| compound | case | method | Ge-H distance at the transition state (a bond that the reaction forms) [Å] | germanium–hydrogen separation in the transition state for the bond that breaks [Å] | scissile Ge–Ge bond length in the transition-state geometry [Å] | TS imag. freq. (lower limit) [cm^-1] |
|---|---|---|---|---|---|---|
| Ge(111) surface with each topmost Ge atom bonded to one H atom | etch step (*Ge)GeH(OH)2 → *GeH + Ge(OH)2(g) (Ge(OH)2 leaving), 1.25 nm² supercell | r2SCAN+rVV10 | 1.92 | 1.77 | 2.51 | 296 |